Simulation summary

r²SCAN+rVV10 predicts that W (110) [Im$\bar{3}$m] on a MgF$_{2}$ (100) [P4$_{2}$/mnm] substrate has a shortest interfacial contact distance of 2.22 Å and a dipole potential step across the interface of 0.159 eV.